Simulation summary

Within HSE, CdMgMo2O8 [P2] is found to have a computed bandgap of 3.76 eV. Within optB88-vdW, BaHfN2 [R3m] is found to have an atomic volume of 19.9 A^3/atom. Lu2VAsS8 [I-4m2] was studied in GGA-PBEsol, where its E_form equals -0.97 eV/atom. Within GGA-PBEsol, the (11-20) surface of wurtzite ZnS [P63mc] (5.7 Å film) is found to have a surface formation energy of 0.51 J m⁻². A nanosheet of black arsenic (3 layers) was studied in DFT-LDA, where its cleavage energy Ecl equals 0.46 J m⁻². A neutral missing O atom (4-fold site) in Na3BiO4 [P2/c] (32-atom cell, from the pure elements) was studied in GGA-PBEsol, where its E_form equals 2.44 eV. Within GGA-PBEsol, zinc-blende cadmium sulfide is found to have a computed bandgap of 1.00 eV. Experiment gives CdS (F-43m) a band gap of 2.53 eV (zincblende, 0 K, direct). A nanosheet of In2SeS [P3m1] (1 layer) was studied in PBE+D3(BJ), where its directionally averaged hole effective mass (harmonic mean) equals 3.991 mₑ. the (010) Ga2AlAs3 surface [Imm2] (18.3 Å film) was studied in MACE-MPA-0 (machine-learned potential), where its surface formation energy equals 0.55 J m⁻². The (110) surface of beta-MoGe2 [I4/mmm] (7.1 Å film) was studied in GGA-PBE, where its electronic density of states near the Fermi level (within about 0.2 eV) equals 0.772 states/eV per atom. Within GGA-PBE, the (100) surface of W2CoPtP2 [Pmn21] (7.9 Å film) is found to have a surface formation energy of 1.84 J m⁻². Within rev-vdW-DF2, a neutral S-on-W antisite in WMoS2Te2 [P-6m2] (24-atom cell, from the pure elements) is found to have an E_form of 4.39 eV.